Simulation summary

Formula	System	Method	Remark	Result
Co adatom bearing a cyclic CCHCHCHCH ligand on Co(0001)	-	RPBE//rev-vdW-DF2	the same calculation in rev-vdW-DF2 missed its lab check	energy of formation from Co(s), CH4(g) and H2(g) 7.72 eV
SiHOCH3 adsorbed on Si-terminated ZrSi2(021) (axes c < a < b)	-	optB88-vdW//rev-vdW-DF2	the same calculation in rev-vdW-DF2 missed its lab check	formation energy w.r.t. CH4(g) + H2O(g) + SiH4(g) + H2(g) -0.47 eV
MoCp(CO)(NO) adsorbed on Mo(111)	-	rev-vdW-DF2	this method missed its lab check	reaction energy of formation from solid molybdenum and the gases CH4, H2O, NH3 and H2 5.27 eV
interstitial O in non-crystalline In-Zn oxide of metal ratio In:Zn = 5:1	at a site where it rests at charge 0 as a peroxide ion, with O bonded to In at 2.26 Å, In at 2.33 Å, and O bonded to Zn at 2.06 Å, In at 2.29 Å, In at 2.36 Å, Fermi level at the conduction band minimum, against ½O2	DD-PBE0	a learned potential made the glass; not checked against measurements, and a related check on crystals missed; a single hole may be bound too weakly; one site in one model	ΔE_f (charge -1) 0.03 eV
oxygen vacancy (V_O) in amorphous indium zinc oxide with In:Zn = 1:2	averaged over sites, E_F = CBM, ½O2 reference	HSE06 (relaxed in HSE06)	a learned potential made the glass; not checked against measurements	ΔE_f (charge +2) 2.72 eV
peroxide center from intrinsic hole trapping (q = +2) in amorphous indium-gallium-zinc oxide with a metal atom ratio of 1:1:4	at most a few Å from an O site at E_VBM, starting coordination 3 × Zn (r = 1.87, 1.94, 1.96 Å), μ_e at the CBM, vs. the perfect film	DD-PBE0	a learned potential made the glass; not checked against measurements, and a related check on crystals missed; one site in one model	ΔE_f (charge +2) 3.46 eV
Cl on O's site in amorphous In-Ga oxide (In:Ga = 1:1)	at an O site originally bonded to Ga at 1.84 Å, Ga at 1.84 Å, In at 2.18 Å, Fermi level at the conduction band minimum, against ½Cl2 and ½O2	HSE06	a learned potential made the glass; not checked against measurements; one site in one model	ΔE_f (charge +1) 2.21 eV
N on O's site in amorphous In-Ga-Zn oxide (In:Ga:Zn = 3:1:2)	at an O site originally bonded to Ga at 1.95 Å, In at 2.08 Å, In at 2.19 Å, In at 2.27 Å, Fermi level at the conduction band minimum, against ½N2 and ½O2	HSE06	a learned potential made the glass; not checked against measurements, and a related check on crystals missed; a single hole may be bound too weakly; one site in one model	ΔE_f (charge 0) 4.56 eV
ring fragment cyclo[CCHCHCHCH] adsorbed on the Al-terminated RuAl(100) facet	-	r2SCAN+rVV10//rev-vdW-DF2	the same calculation in rev-vdW-DF2 missed its lab check	ΔE_f [CH4(g)/H2(g) reference] 6.23 eV
SiClOCH3 surface species on a TaSi2(10-12) slab with silicon termination	-	RPBE//rev-vdW-DF2	the same calculation in rev-vdW-DF2 missed its lab check	formation energy, gas references CH4, H2O, SiH4, HCl and H2 0.01 eV
Cl on O's site in amorphous Ga-Zn oxide (Ga:Zn = 5:1)	at an O site originally bonded to Ga at 1.87 Å, Ga at 1.93 Å, Ga at 1.95 Å, Fermi level at the conduction band minimum, against ½Cl2 and ½O2	HSE06	a learned potential made the glass; not checked against measurements; one site in one model; includes a lasting rearrangement of the glass	ΔE_f (charge +1) 3.29 eV; ΔE_f (charge -1) 3.33 eV
Cl_O in amorphous In-Zn oxide (In:Zn = 2:1)	O position with first-shell Zn at 1.96, 2.04 Å and In at 2.13, 2.20 Å in the undefected host, E_F at the CB minimum, (1/2)Cl2 and (1/2)O2 as energy references	DD-PBE0	a learned potential made the glass; not checked against measurements; one site in one model	ΔE_f (charge +1) 1.79 eV
cyclo[CH2CH2CH2CH2CH2CH] adsorbed on Si-terminated Mo3Si(110)	-	optB88-vdW//rev-vdW-DF2	the same calculation in rev-vdW-DF2 missed its lab check	ΔE_f [CH4(g)/H2(g) reference] 3.53 eV
CH3O on the Al/Ir-terminated (110) surface of IrAl	-	RPBE//rev-vdW-DF2	the same calculation in rev-vdW-DF2 missed its lab check	formation energy w.r.t. CH4(g) + H2O(g) + H2(g) 1.14 eV
NH2 adsorbate on Ru(0001)	-	optB88-vdW//rev-vdW-DF2	the same calculation in rev-vdW-DF2 missed its lab check	ΔE_f [NH3(g)/H2(g) reference] -0.73 eV
interstitial O2 in a-InGaZnO4 (cooling rate 3 K/ps)	avg. of sites next to voids, E_C − E_F = 0, ref. O2(g)	HISS	a learned potential made the glass; not checked against measurements, and a related check on crystals missed; without dispersion	ΔE_f (charge 0) 1.02 eV; ΔE_f (charge -1) -0.08 eV; ΔE_f (charge -2) -0.94 eV
one extra H2O molecule (intact or dissociated into two OH groups) in amorphous In-Ga-Zn-O (In:Ga:Zn = 2:1:3)	at a site beside a void where it rests at charge 0 as two hydroxyls, with O bonded to Ga at 2.02 Å, In at 2.12 Å, and O bonded to Ga at 1.89 Å, Zn at 2.06 Å, In at 2.43 Å, Fermi level at the conduction band minimum, against water vapour	DD-PBE0	a learned potential made the glass; not checked against measurements, and a related check on crystals missed; without dispersion; one site in one model	ΔE_f (charge 0) -0.89 eV
BN(C(CH3)(NCH(CH3)2))(CH(CH3)2)/Cu(111) adsorption system	-	rev-vdW-DF2	this method missed its lab check	formation energy w.r.t. BH3(g) + NH3(g) + CH4(g) + H2(g) 4.86 eV
interstitial C near the interface of SiO2 on the polar faces of 4H-SiC	6.1 Å into the 4H-SiC from interface 2, the C face, (000-1), of 4H-SiC against SiO2, bonded to 1 C + 2 Si at charge +2, bonded to 4 Si at charge -2, Fermi level at the VBM of 4H-SiC, against graphite	HSE06	one site in one model; a lower state of another sort isn't counted; not checked against measurements	ΔE_f, charge state +2 4.06 eV
interstitial O in amorphous In-Ga-Zn oxide (In:Ga:Zn = 4:1:1)	at a site where it rests at charge 0 as a peroxide ion, with O bonded to In at 2.16 Å, In at 2.18 Å, and O bonded to Zn at 2.07 Å, In at 2.32 Å, In at 2.40 Å, Fermi level at the conduction band minimum, against ½O2	HSE06	a learned potential made the glass; not checked against measurements, and a related check on crystals missed; a single hole may be bound too weakly; one site in one model	ΔE_f (charge -1) 0.23 eV
CN adsorbate on Rh(111)	-	optB88-vdW//rev-vdW-DF2	the same calculation in rev-vdW-DF2 missed its lab check	formation energy w.r.t. CH4(g) + NH3(g) + H2(g) 2.19 eV
CH3CH adsorbed on δ-Ni2Si(100) (b < a < c setting) with Ni termination	-	r2SCAN+rVV10//rev-vdW-DF2	the same calculation in rev-vdW-DF2 missed its lab check	ΔE_f [CH4(g)/H2(g) reference] 1.65 eV
Ge vacancy (V_Ge) near the interface of a coherent Si0.5Ge0.5 film on Si(001)	7.8 Å into the Si0.5Ge0.5 from interface 1, at a site bonded to 2 Ge + 2 Si, Fermi level at the VBM of Si0.5Ge0.5, against Ge	HISS	one site in one model; a nearby site is lower; a lower state of another sort isn't counted; not checked against measurements	ΔE_f, charge state 0 3.92 eV; ΔE_f, charge state -1 4.43 eV
SiHI2 on the Ni/Si-terminated (111) surface of NiSi	-	optB88-vdW//rev-vdW-DF2	the same calculation in rev-vdW-DF2 missed its lab check; some starts fell apart, so it may be short-lived	formation energy w.r.t. HI(g) + SiH4(g) + H2(g) -2.80 eV